Calculated properties

Within DD-RSH-CAM, Bi on Se's site in cristobalite-like GeSe2 [I-42d] is found to have a distance from the Bi atom to its nearest neighbour, Ge (charge -1) of 2.62 Å and a displacement of the Bi atom from the lattice site (charge -1) of 0.47 Å.